{"compound": "Nb₁₄WZn", "space_group": "No. 123", "system": "neutral Nb vacancy (site 3 of 5), 32-atom supercell", "method": "DFT-HSE06", "density of states N(E) averaged over approximately EF ± 0.4 eV [states/eV per atom]": 0.838}
{"compound": "Pt10PbGeP2", "space_group": "I4/mmm", "method": "HSEsol", "density of states N(E) averaged over approximately EF ± 0.4 eV [states/eV per atom]": 0.285}
{"compound": "Hf₄S₅Se₂Te", "space_group": "No. 8", "system": "substitutional O impurity at the S site (site 2 of 5), substitution level 1/20", "method": "HSE06+D3(BJ)", "remark": "doubtful: the average over energy may be far from the value at the Fermi level itself, and can even change the other way", "density of states N(E) averaged over approximately EF ± 0.4 eV [states/eV per atom]": 0.070}
{"compound": "BaAu₂Ga₂", "space_group": "No. 139", "system": "substitutional Ag impurity at the Au site, substitution level 1/10", "method": "DFT (LDA)", "density of states N(E) averaged over approximately EF ± 0.4 eV [states/eV per atom]": 0.526}